At the PBEsol on HSE06 geometries level, interstitial Ti in monoclinic HfO2 (P21/c) (charge +1, spin 1/2, about Ci symmetry, nucleus: Hf with 7 O at 2.05 to 2.24 Å, 2.96 Å from the atom with the most spin, mean of 2 alike) (remark: hardly checked against measurements for such a metal; the isotropic part lacks core polarization) shows a Hf-177 isotropic HFCC of -4.65 MHz and a dipolar ¹⁷⁷Hf hyperfine coupling constant T (A∥ = a_iso + 2T) of 1.65 MHz.